DFT results

1. Hg2SBrCl (space group C2/m): r2SCAN+rVV10 electron effective mass along [010] 0.22 m_0, me* (11° from a*) 0.30 m_0, effective electron mass at 11° to the c direction 0.49 m_0